At the r²SCAN level, Sr2MgSbO6 [R-3] shows a saturation magnetization of 0.091 T and a spin polarization at EF of -98 %.

According to r2SCAN+U, ordered Rb0.5K0.5NpCl4 [P-1] has a saturation magnetization of 0.22 T.

At the r²SCAN level, EuCo8P5 [Pmmn] shows a saturation magnetization of 0.80 T and a spin polarization at EF of 35 %.

At the r²SCAN level, Yb6Cl13 [C2/c] shows a saturation magnetization of 0.025 T and a spin polarization at EF of -100 %.

According to r2SCAN+U, Rb2Cu(SO4)2·6H2O [P21/c] has a saturation magnetization of 0.034 T.

At the r2SCAN+rVV10 level, Rb3BiPu3S8 [R-3m] shows a saturation magnetization of 0.37 T and a spin polarization at EF of 100 %.

According to r²SCAN, FePd2Te2 [Ibam] has a saturation magnetization of 0.30 T and a spin polarization at EF of -17 %.

At the r²SCAN level, Cs4NaHg3F12 [Im-3m] shows a saturation magnetization of 0.031 T and a spin polarization at EF of -94 %.

At the r2SCAN+U level, NaLiNpBr6 [P-31c] shows a saturation magnetization of 0.13 T.

According to r2SCAN+U+rVV10, MnScBr6 [C2/m] has a saturation magnetization of 0.21 T and a spin polarization at EF of 60 %.

According to r2SCAN+U+rVV10, KVCl5 [Imm2] has a saturation magnetization of 0.052 T.

According to r²SCAN, SrCrPu2N4 [Cmcm] has a saturation magnetization of 1.14 T and a spin polarization at EF of 99 %.

According to r²SCAN, Ni5CuGa2 [Pbam] has a saturation magnetization of 0.11 T and a spin polarization at EF of -62 %.

According to r²SCAN, AgMnSe2 [P-3m1] has a saturation magnetization of 0.57 T and a spin polarization at EF of 100 %.

At the r2SCAN+U+rVV10 level, Cd5MnCl12 [C2/m] shows a saturation magnetization of 0.13 T.

At the r2SCAN+U level, Li2PbUCl8 [P-1] shows a saturation magnetization of 0.067 T.

At the r2SCAN+U+rVV10 level, (NH4)2Co[B6O7(OH)6]2·4H2O [P-1] shows a saturation magnetization of 0.059 T.

At the r²SCAN level, CeMgPt [P-62m] shows a saturation magnetization of 0.21 T and a spin polarization at EF of 37 %.

At the r²SCAN level, Sc8Zr4In [C2/m] shows a saturation magnetization of 0.027 T and a spin polarization at EF of 4 %.

According to r2SCAN+U, AcAlPuO6 [P312] has a saturation magnetization of 0.18 T.

At the r²SCAN level, U3Hf2ZrN6 [C2/m] shows a saturation magnetization of 0.48 T and a spin polarization at EF of 5 %.

According to r²SCAN, Y6PuO12 [R-3] has a saturation magnetization of 0.088 T.

At the r2SCAN+rVV10 level, Ba3Rh4Sb4 [Immm] shows a saturation magnetization of 0.019 T and a spin polarization at EF of -2 %.

According to r2SCAN+rVV10, Nb2Se3S [P3m1] has a saturation magnetization of 0.15 T and a spin polarization at EF of -62 %.